First-principles data

Within r2SCAN+rVV10 shifted to the HSE06 gap, C5H2F2N2O3 (P21/c) is found to have a refractive index at long wavelengths of 1.89, an electronic permittivity of 3.59, a refractive index at 589 nm of 2.03, a birefringence at long wavelengths of 0.331, a birefringence at 589 nm of 0.455 and a Abbe number of 7.0.
cubic Ra₂ZnTeO₆ (Fm3̄m, cubic) was studied in r2SCAN shifted to the HSE06 gap, where its refractive index at long wavelengths equals 2.04, its electronic permittivity equals 4.18, its refractive index at 589 nm equals 2.12, its onset of direct absorption at 1 per μm equals 2.58 eV, its calculated onset above band gap equals 0.34 eV and its onset of direct absorption at 10 per μm equals 5.06 eV.
monoclinic Bi₂Se₃ (C2/m, monoclinic) was studied in r2SCAN shifted to the HSE06 gap+SOC, where its refractive index at long wavelengths equals 4.10, its electronic permittivity equals 16.8, its refractive index at 589 nm equals 4.58, its birefringence at long wavelengths equals 0.413, its birefringence at 589 nm equals 0.610 and its onset of direct absorption at 1 per μm equals 0.92 eV. As measured, Bi2Se3 (R-3m) has an electronic permittivity of 29 (in the basal plane).
C15H14N2OSe (P-1) was studied in r2SCAN+rVV10 shifted to the HSE06 gap, where its refractive index at long wavelengths equals 1.94, its electronic permittivity equals 3.76, its refractive index at 589 nm equals 2.10, its birefringence at long wavelengths equals 0.512, its birefringence at 589 nm equals 0.749 and its onset of direct absorption at 1 per μm equals 2.64 eV.